Simulation summary

AlTa2C (P63/mmc, hexagonal), lanthanum dopant on a tantalum site / RPBE on r2SCAN geometries (remark: not checked against measurements) / solution energy (against bulk La and bulk Ta): 3.00 eV
RhSi (Pnma, orthorhombic), interstitial platinum / optB86b-vdW on r2SCAN geometries (remark: not checked against measurements; it pushes an atom of Rh off its site) / solution energy (against bulk Pt): 2.53 eV
VC (Fm-3m, cubic), B bound to the V vacancy, B next to 4 C, host C displaced off the lattice sites, including the vacancy's formation, B taken from B2H6 with release of H2, removed V referred to the pure element / r2SCAN (remark: not checked against measurements; run without spin, though r2SCAN would give the crystal moments) / solution energy (without zero-point energy): 3.80 eV / solution energy (with zero-point energy): 3.47 eV
HfN (Fm-3m, cubic), indium dopant on a hafnium site, rich limits set by the pure elements or spontaneous vacancies, ignoring other compounds / PBEsol on r2SCAN geometries (remark: not checked against measurements) / solution energy (Hf-rich, In from bulk In): 5.00 eV / solution energy (N-rich, In from bulk In): 3.10 eV
Pt atom inserted into amorphous Cu50Zr50, relaxed from the largest voids, mean over sites / r2SCAN (remark: not checked against measurements; a learned potential made the glass) / solution energy (against bulk Pt): -1.91 eV
an extra Ca atom in amorphous LaAlO3, charge +2, Fermi level at mid-gap, mean over cells' lowest sites / DD-PBE0 on r2SCAN geometries (remark: not checked against measurements; a learned potential made the glass) / solution energy (against a free Ca atom): -5.25 eV
vitreous ZrSiO4, one H2O molecule, at one cell's lowest site, centred 2.39 Å from the nearest atom of the undisturbed glass, closest contact H to O 2.00 Å / r2SCAN+rVV10 (remark: not checked against measurements; a learned potential made the glass; bonds of the glass change; for the intact gas, which may also react with the glass) / solution energy (from the free gas, negative if bound): -1.12 eV / zero-point correction to the solution energy: 0.11 eV
HfB2 (P6/mmm, hexagonal), beryllium dopant on a hafnium site, rich limits set by the pure elements or spontaneous vacancies, ignoring other compounds / RPBE on r2SCAN geometries (remark: not checked against measurements; may not be converged with the cell's size) / solution energy (Hf-rich, Be from bulk Be): 4.03 eV / solution energy (B-rich, Be from bulk Be): 1.10 eV
vitreous As2Se3, one HF molecule, at one cell's lowest site, centred 2.83 Å from the nearest atom of the undisturbed glass, closest contact H to Se 2.12 Å / r2SCAN on r2SCAN+rVV10 geometries (remark: not checked against measurements; a learned potential made the glass) / solution energy (from the free gas, negative if bound): -0.38 eV
Ti2CN (I41/amd, tetragonal), tantalum dopant on a titanium site, an ordered alloy / PBEsol on r2SCAN geometries (remark: not checked against measurements) / solution energy (against bulk Ta and bulk Ti): 0.81 eV
interstitial W in a-SiCN:H with 21 at.% H, charge +4, Fermi level at mid-gap, mean over cells' lowest sites / PBEsol on r2SCAN geometries (remark: not checked against measurements; the glass is a bond-switching model; the guest binds to a flaw of the glass in some cells; the glass settled further in some cells) / solution energy (against bulk W): 6.74 eV / solution energy (against a free W atom): -2.41 eV
ScAl (Pm-3m), S trapped at a vacancy of Sc, S next to 7 Sc and 3 Al, one Al atom moved from its own site to a site of Sc, including the vacancy's formation, S taken from H2S with release of H2, removed Sc referred to the pure element / RPBE on rescaled r2SCAN geometries (remark: not checked against measurements) / solution energy (without zero-point energy): 0.63 eV / solution energy (with zero-point energy from r2SCAN): 0.54 eV
W2C (P-31m, trigonal), manganese dopant on a carbon site, the lowest of the inequivalent sites / RPBE on r2SCAN geometries (remark: not checked against measurements) / solution energy (against bulk Mn and diamond): 3.53 eV
VSi2 (P6222, hexagonal), O bound to the Si vacancy, O next to 1 Si and 2 V, including the vacancy's formation, O taken from O2 gas, removed Si referred to the pure element / r2SCAN (remark: not checked against measurements) / solution energy (without zero-point energy): 0.40 eV / solution energy (with zero-point energy): 0.44 eV
W2N (I41/amd, tetragonal), chromium dopant on a tungsten site / optB86b-vdW on r2SCAN geometries (remark: not checked against measurements; the host's order may not be its lowest) / solution energy (against bulk Cr and bulk W): -0.35 eV
Ir atom inserted into amorphous Y2Si2O7, charge +1, Fermi level at mid-gap, mean over cells' lowest sites / DD-PBE0 on r2SCAN geometries (remark: not checked against measurements; a learned potential made the glass; the glass settled further in some cells) / solution energy (against a free Ir atom): -3.42 eV
Ta2C (P-3m1, trigonal), interstitial boron, most stable site, B taken from α-rhombohedral B / RPBE on rescaled r2SCAN geometries (remark: not checked against measurements) / solution energy (without zero-point energy): 0.11 eV
Mo3Si (Pm-3n), Pt on Si's site / r2SCAN (remark: not checked against measurements) / solution energy (against bulk Pt and bulk Si): 0.85 eV
Nb4N3 (I4/mmm, tetragonal), zinc dopant on a niobium site, the lowest of the inequivalent sites / PBEsol on r2SCAN geometries (remark: not checked against measurements) / solution energy (against bulk Zn and bulk Nb): 2.44 eV
AlRh (Pm-3m, cubic), tungsten dopant on an aluminum site / RPBE on r2SCAN geometries (remark: not checked against measurements) / solution energy (against bulk W and bulk Al): 3.58 eV
Ta4N5 (I4/m), interstitial Li / RPBE on r2SCAN geometries (remark: not checked against measurements) / solution energy (against bulk Li): -0.92 eV
CoSi2 (Fm-3m), Sc on Si's site / PBEsol on r2SCAN geometries (remark: not checked against measurements) / solution energy (against bulk Sc and bulk Si): 0.71 eV
HfC (Fm-3m, cubic), scandium dopant on a hafnium site / r2SCAN (remark: not checked against measurements) / solution energy (against bulk Sc and bulk Hf): 1.04 eV
vitreous Hf2Si2O5N2, one H2 molecule, at one cell's lowest site, centred 2.5 Å from the nearest atom of the undisturbed glass, closest contact H to O 2.47 Å / r2SCAN on r2SCAN+rVV10 geometries (remark: not checked against measurements; a learned potential made the glass) / solution energy (from the free gas, negative if bound): 0.15 eV
AlOs (Pm-3m, cubic), scandium dopant on an aluminum site / RPBE on r2SCAN geometries (remark: not checked against measurements) / solution energy (against bulk Sc and bulk Al): 0.22 eV
AlRu (Pm-3m, cubic), rhenium dopant on a ruthenium site / RPBE on r2SCAN geometries (remark: not checked against measurements) / solution energy (against bulk Re and bulk Ru): 1.22 eV
WN (Pm-3m, cubic), cadmium dopant on a nitrogen site, rich limits set by the pure elements or spontaneous vacancies, ignoring other compounds / RPBE on r2SCAN geometries (remark: not checked against measurements) / solution energy (W-rich, Cd from bulk Cd): 4.70 eV / solution energy (N-rich, Cd from bulk Cd): 5.17 eV
non-crystalline SiOₓ of composition x = 1.5 (Si44O66 cell), one He atom, at one cell's lowest site, centred 2.85 Å from the nearest atom of the undisturbed glass, closest contact He to O 2.87 Å / r2SCAN+rVV10 (remark: not checked against measurements; the glass is a bond-switching model) / solution energy (from the free gas, negative if bound): -0.04 eV / zero-point correction to the solution energy: 0.02 eV
TaB2 (P6/mmm, hexagonal), nickel dopant on a tantalum site / RPBE on r2SCAN geometries (remark: not checked against measurements) / solution energy (against bulk Ni and bulk Ta): 1.04 eV
an extra Ir atom in densified amorphous SiO2, charge +2, Fermi level at mid-gap, mean over cells' lowest sites / DD-PBE0 on r2SCAN geometries (remark: not checked against measurements; the glass is a bond-switching model) / solution energy (against a free Ir atom): -0.33 eV
RuSi (Pm-3m, cubic), gold dopant on a silicon site, rich limits set by the pure elements or spontaneous vacancies, ignoring other compounds / PBEsol on r2SCAN geometries (remark: not checked against measurements; may not be converged with the cell's size) / solution energy (Ru-rich, Au from bulk Au): 1.90 eV / solution energy (Si-rich, Au from bulk Au): 2.82 eV
ZrN (Fm-3m), interstitial B, most stable site, B takes a site of N and pushes that atom out, B next to 1 N, host N displaced off the lattice sites, B taken from α-rhombohedral B / r2SCAN (remark: not checked against measurements) / solution energy (without zero-point energy): 3.53 eV